{"compound": "Mg-substituted wurtzite ZnO (50% cation-site substitution)", "system": "(0001) film, biaxial strain ε = +2%, one quasi-random cation arrangement in a Zn24Mg24O48 cell", "method": "r2SCAN+rVV10", "theoretical density [g/cm3]": 4.260, "effective polar-mode frequency perpendicular to the c-axis [cm⁻¹]": 451, "effective polar phonon frequency for E ∥ c [cm⁻¹]": 385}
{"compound": "a-Si3N4 surface bearing 4.3 NH2 groups and 4.3 NH groups per nm²", "system": "reaction [C4H11O3Si]* + Ru(tmm)(CO)3 → [C4H11O3Si]Ru(tmm)(CO)2* + CO (Ru(tmm)(CO)3 = tricarbonyl(trimethylenemethane)ruthenium) at a full inhibitor layer of butyltrihydroxysilane (bound by Si(nBu)(OH)3 + NH2* → SiC4H11O3* + NH3; 3.4 per nm²), cell footprint 1.16 nm²", "method": "r2SCAN+rVV10", "remark": "one patch of a glass that a learned potential made; the slab has a lower form", "d(Ru–O) of the reacting pair at the TS [Å]": 2.69, "d(Ru–C) of the reacting pair at the TS [Å]": 2.59}